monoclinic ZrO2, calcium-tantalum pair (Ca_{Zr}–Ta_{Zr}), charge -2, spin 1/2, about C1 symmetry, nucleus: Ta with 7 O at 1.97 to 2.25 Å, part of the defect and with the most spin by r2SCAN on HSE06 geometries (remark: transition-metal guests' couplings missed their lab check; the orbital term is left out, and may be large; the isotropic part lacks core polarization; in a test radical the isotropic part was over 25% off the all-electron value) -> ¹⁸¹Ta anisotropic hyperfine parameter b (A∥ = a + 2b) -52.4 MHz